First-principles data

Sr2Ca3Ir2 (space group C2/m) by optB86b-vdW (remark: doubtful: it includes the strain energy of another functional's geometry) → formation energy from the elements -0.27 eV atom⁻¹
ordered Cd0.5Hg0.5S0.5Se0.5 (space group R3m) by r2SCAN meta-GGA → formation energy from the elements -0.48 eV atom⁻¹
LiYCu4 (space group F-43m) by MS-PBEl → formation energy from the elements -0.20 eV atom⁻¹
InGa2NAs2 (space group Imm2) by PBEsol+D3(BJ) (remark: doubtful: it includes the strain energy of another functional's geometry) → formation energy from the elements -0.08 eV atom⁻¹
InAu2Sb (space group P2_1/m) by PET-OMat-S (machine-learned potential) → formation energy from the elements -0.13 eV atom⁻¹
SnMo3Se3Te5 (space group P3m1) by PET-OMat-S (machine-learned potential) (remark: doubtful: it includes the strain energy of another functional's geometry) → formation energy from the elements -0.30 eV atom⁻¹
Sn2CSi5 (space group Cmm2) by DFT (PBEsol) → formation energy from the elements 0.34 eV atom⁻¹
Pd3Pt9Al4 (space group Amm2) by SevenNet-l3i5 (machine-learned potential) → formation energy from the elements -0.70 eV atom⁻¹
La3Pt2O7 (space group I4/mmm) by optB88-vdW (remark: doubtful: it includes the strain energy of another functional's geometry) → formation energy from the elements -2.28 eV atom⁻¹
CoCuAl (space group I4mm) by PET-OMat-S (machine-learned potential) → formation energy from the elements -0.21 eV atom⁻¹
ordered ScGa0.5Al1.5 (space group R-3m) by r2SCAN meta-GGA → formation energy from the elements -0.57 eV atom⁻¹
MgZrZn (space group P4/nmm) by rev-vdW-DF2 → formation energy from the elements -0.14 eV atom⁻¹
MnZr3O (space group Cmcm) by r2SCAN meta-GGA → formation energy from the elements -1.17 eV atom⁻¹
Zr3Rh4Ni (space group P4/mmm) by DFT (PBEsol) → formation energy from the elements -0.61 eV atom⁻¹
POCl3 (space group Pmn2_1) by rev-vdW-DF2 → formation energy from the elements -1.16 eV atom⁻¹ [experiment: POCl3 (phase not stated): formation enthalpy -628.9 kJ/mol (298 K)]
CdSn3Se4 (space group R-3m), R3m site ordering, fraction of unlike pairs = 25% by r2SCAN meta-GGA → formation energy from the elements -0.46 eV atom⁻¹